DFT results

Q: What does kinetic Monte Carlo on r²SCAN give for the oxygen left on a one-atom-thick palladium overlayer on the (0001) face of ruthenium by an exposure of 1000 L to O2 at 450 K?
A: The O* coverage is 0.001 ML.